DFT results

Rb2MnCu2Te4, (110) film, about 8 Å thick (on the ordered crystal's own axes) | PBEsol (remark: doubtful) | DOS near E_F (about ±0.2 eV) 0.251 states/eV per atom | spin polarization around the Fermi energy 65.51 %
monoclinic IrBi2 in C2/m, (001) slab, 11.4 Å thick | vdW-DF | DOS near E_F (about ±0.2 eV) 0.533 states/eV per atom
tetragonal RhCo in I41/amd, (100) slab, 7.2 Å thick | PBEsol | DOS near E_F (about ±0.2 eV) 1.678 states/eV per atom | spin polarization around the Fermi energy -23.56 % | maximum atom-resolved spin moment 1.881 μB
orthorhombic NbRhPt3 in Cmcm, (001) slab, 5.8 Å thick | HSE06 | DOS near E_F (about ±0.2 eV) 0.431 states/eV per atom
orthorhombic WIr3 in Pmmn | PBEsol | DOS near E_F (about ±0.2 eV) 0.609 states/eV per atom
orthorhombic Fe2Pd7 in Fmmm, (010) slab, 11.3 Å thick | optPBE-vdW | DOS near E_F (about ±0.2 eV) 0.897 states/eV per atom | spin polarization around the Fermi energy -51.10 % | maximum atom-resolved spin moment 3.226 μB
monoclinic Mn3Ga2Al2 in C2/m, (100) slab, 4.0 Å thick | HSE06 | DOS near E_F (about ±0.2 eV) 0.547 states/eV per atom | spin polarization around the Fermi energy -12.29 % | maximum atom-resolved spin moment 4.228 μB
hexagonal BaPtZn in P63/mmc, (11-20) slab, 8.8 Å thick | r2SCAN | DOS near E_F (about ±0.2 eV) 0.394 states/eV per atom
Sc2SbTe in R-3m, (11-20) surface, 6.2 Å film | PBEsol | DOS near E_F (about ±0.2 eV) 0.592 states/eV per atom
trigonal YbAl2Ge2 in P-3m1 | PBEsol | DOS near E_F (about ±0.2 eV) 1.452 states/eV per atom
tetragonal Sc5PdNi4 in P4/mmm, (110) slab, 4.5 Å thick | AM05 | DOS near E_F (about ±0.2 eV) 0.728 states/eV per atom
hexagonal PdNi5 in P-62m, (10-10) slab, 11.3 Å thick | LDA | DOS near E_F (about ±0.2 eV) 1.875 states/eV per atom | spin polarization around the Fermi energy -85.44 % | maximum atom-resolved spin moment 0.753 μB
orthorhombic VWMoGe6 in Fmm2 | MS0 | DOS near E_F (about ±0.2 eV) 0.374 states/eV per atom
hexagonal Hf2NiAsP in P63/mmc | HISS | DOS near E_F (about ±0.2 eV) 0.158 states/eV per atom
tetragonal NiNbGe2 in P4/nmm | PBEsol | DOS near E_F (about ±0.2 eV) 0.648 states/eV per atom | spin polarization around the Fermi energy -5.28 % | maximum atom-resolved spin moment 0.237 μB
tetragonal Ti3Ru in P4/mmm, (110) slab, 8.6 Å thick | WC | DOS near E_F (about ±0.2 eV) 0.977 states/eV per atom
cubic NbW in Fd-3m | r2SCAN | DOS near E_F (about ±0.2 eV) 0.650 states/eV per atom | average band velocity magnitude at E_F 7.293 10⁵ m/s
orthorhombic Mn3Ru2CoAs3 in Amm2, (010) slab, 5.5 Å thick | r2SCAN | DOS near E_F (about ±0.2 eV) 0.445 states/eV per atom | spin polarization around the Fermi energy 51.10 % | maximum atom-resolved spin moment 4.054 μB
Sc2TeSe in P-6m2, (11-20) surface, 5.8 Å film | HISS | DOS near E_F (about ±0.2 eV) 0.366 states/eV per atom
monoclinic MnAsSe4 in C2/m | r2SCAN+rVV10 | DOS near E_F (about ±0.2 eV) 0.320 states/eV per atom | spin polarization around the Fermi energy -0.93 % | maximum atom-resolved spin moment 3.272 μB
Pd3AuSn, film with its surfaces parallel to the (001) planes, around 9 Å in thickness, indices relative to the ordered structure's axes, outermost Sn exchanged for Sb | HISS | DOS near E_F (about ±0.2 eV) 0.320 states/eV per atom
Pd4Au5, film with its surfaces parallel to the (100) planes, t_film ≈ 8 Å, surface ∥ parent {110}_cubic, outermost Au → Ag | r2SCAN | DOS near E_F (about ±0.2 eV) 0.710 states/eV per atom
rhombohedral Hf2TaS3Se3 in R3, ultrathin sheet, 2-layer-thick film | rVV10 | DOS near E_F (about ±0.2 eV) 0.447 states/eV per atom
MgLa2IrO6, film with its surfaces parallel to the (010) planes, thickness t ≈ 8 Å | PBEsol (remark: doubtful) | DOS near E_F (about ±0.2 eV) 0.368 states/eV per atom | spin polarization around the Fermi energy -69.19 %